First-principles data

| Compound | System | Functional | Remark | Result |
|---|---|---|---|---|
| MoO2Cl2 adsorbed on fluorinated bixbyite In2O3(111), with 10.1 F per nm² | coverage 0.56 per nm², intact | r²SCAN+rVV10 | one of several forms of this termination; at best metastable, as a reacted form is lower in r2SCAN+rVV10 | deformation energy of the surface 1.00 eV; deformation energy of the adsorbate 1.71 eV; interaction energy of the deformed adsorbate and surface -4.39 eV; nonlocal dispersion term of the adsorption energy -0.51 eV; zero-point energy change on adsorption 0.04 eV; highest harmonic wavenumber of the adsorbate 1024 cm-1 |
| atomic N adsorbate on dimer-reconstructed Si(100)-(2×1) carrying one Br per dimer atom | coverage of 0.85 nm⁻² | r²SCAN+rVV10 | distant slab atoms move, so it may depend on the cell's size; a bond of the surface opens | deformation energy of the surface 2.56 eV; interaction energy of the deformed adsorbate and surface -7.16 eV; nonlocal dispersion term of the adsorption energy -0.11 eV; zero-point energy change on adsorption 0.11 eV; highest harmonic wavenumber of the adsorbate 825 cm-1 |
| Hf(NMe2)4 adsorbed on GaAs(100)-(2×2), ending in As dimers with one H each | molecular adsorption, coverage 0.78 nm⁻² | r²SCAN+rVV10 | - | deformation energy of the surface 0.02 eV; deformation energy of the adsorbate 0.38 eV; interaction energy of the deformed adsorbate and surface -1.28 eV; nonlocal dispersion term of the adsorption energy -0.72 eV |
| Ta(NMe2)5 adsorbed on fluorinated wurtzite ZnO(10-10), with 11.9 F per nm² | molecular adsorption, coverage 0.50 nm⁻² | r²SCAN+rVV10 | the gap nearly closes, so it's sensitive to the cell and method; the surface is metastable, as it has a lower form; a bond of the surface opens | deformation energy of the surface 1.33 eV; deformation energy of the adsorbate 1.11 eV; interaction energy of the deformed adsorbate and surface -4.67 eV; nonlocal dispersion term of the adsorption energy -0.84 eV |
| AlMe2(OiPr) adsorbed on a free monolayer of WSe2 | molecular adsorption, coverage 0.66 nm⁻² | r²SCAN+rVV10 | - | deformation energy of the surface 0.00 eV; deformation energy of the adsorbate 0.11 eV; interaction energy of the deformed adsorbate and surface -0.78 eV; nonlocal dispersion term of the adsorption energy -0.48 eV |
| AlMe2(OiPr) adsorbed on bare Cu2O(111) | molecular adsorption, coverage 0.81 nm⁻² | r²SCAN+rVV10 | at best metastable, as a reacted form is lower in r2SCAN+rVV10 | deformation energy of the surface 0.56 eV; deformation energy of the adsorbate 0.91 eV; interaction energy of the deformed adsorbate and surface -4.53 eV; nonlocal dispersion term of the adsorption energy -0.57 eV |
| HBr on F/H-terminated GaN(10-10) (one F atop every surface Ga, one H atop every surface N) | molecular adsorption, coverage 1.01 nm⁻² | r²SCAN+rVV10 | - | deformation energy of the surface 0.03 eV; deformation energy of the adsorbate 0.00 eV; interaction energy of the deformed adsorbate and surface -0.52 eV; nonlocal dispersion term of the adsorption energy -0.16 eV; zero-point energy change on adsorption 0.04 eV; highest harmonic wavenumber of the adsorbate 2544 cm-1 |
| hexafluoroacetylacetone (enol) adsorbed on Ge(100)-(2×1), with one OH and one H on each dimer, and every OH on the same side of the row | molecular adsorption, coverage 0.78 nm⁻² | r²SCAN+rVV10 | at best metastable, as a reacted form is lower in r2SCAN+rVV10 | deformation energy of the surface 0.06 eV; deformation energy of the adsorbate 0.02 eV; interaction energy of the deformed adsorbate and surface -0.78 eV; nonlocal dispersion term of the adsorption energy -0.33 eV |
| clean beta-phase Si3N4(0001) substrate after Si2H6 adsorption | molecular adsorption, coverage 0.67 nm⁻² | r²SCAN+rVV10 | the surface is metastable, as it has a lower form; at best metastable, as a reacted form is lower in r2SCAN+rVV10 | deformation energy of the surface 0.17 eV; deformation energy of the adsorbate 0.22 eV; interaction energy of the deformed adsorbate and surface -1.55 eV; nonlocal dispersion term of the adsorption energy -0.30 eV |
| InMe3 adsorbed on bare tetragonal SrTiO3(001), SrO-ended | molecular adsorption, coverage 0.83 nm⁻² | r²SCAN+rVV10 | the real surface's reconstruction is left out | deformation energy of the surface 0.20 eV; deformation energy of the adsorbate 0.33 eV; interaction energy of the deformed adsorbate and surface -2.74 eV; nonlocal dispersion term of the adsorption energy -0.41 eV |
| Ru(acac)3 adsorbed on amorphous HfO2 with 6.7 OH per nm² | coverage 0.42 per nm², intact | r²SCAN+rVV10 | partly dissociated, with a bond stretched by over 18%; one small patch, and a learned potential made the glass | deformation energy of the surface 1.03 eV; deformation energy of the adsorbate 2.24 eV; interaction energy of the deformed adsorbate and surface -4.99 eV; nonlocal dispersion term of the adsorption energy -1.29 eV |